First-principles data

Within PBEsol, Cu2ZrSSeTe [C2/m] (remark: without LO-TO splitting) is found to have an ω_max(Γ) of 319 1/cm. Nb2FePd [P4/mmm] was studied in MACE-MPA-0 (machine-learned potential) (remark: without LO-TO splitting), where its ω_max(Γ) equals 188 1/cm. Within PET-MAD-S 1.6 (machine-learned potential), RbLiHgF6 [P312] (remark: without LO-TO splitting) is found to have an ω_max(Γ) of 466 1/cm. Ga2GeTe [I-42d] was studied in PET-MAD-S 1.6 (machine-learned potential) (remark: without LO-TO splitting), where its ω_max(Γ) equals 295 1/cm. NiCu8 [I4/mmm] was studied in PBEsol (remark: without LO-TO splitting), where its ω_max(Γ) equals 242 1/cm. Within PET-MAD-S 1.6 (machine-learned potential), Y3ScC2Se2 [P3m1] (remark: without LO-TO splitting) is found to have an ω_max(Γ) of 543 1/cm. Within PET-OMat-S (machine-learned potential), Ge3Te4 [C2/m] (remark: without LO-TO splitting) is found to have an ω_max(Γ) of 192 1/cm. Within PBEsol, In6Ga2Bi [C2/m] (remark: without LO-TO splitting) is found to have an ω_max(Γ) of 111 1/cm.